{"compound": "Ni4Sb3S5", "space_group": "R3", "system": "on the lattice of Ni4As3S5", "method": "LDA", "density of states within about 0.4 eV of the Fermi energy [states/eV per atom]": 0.499}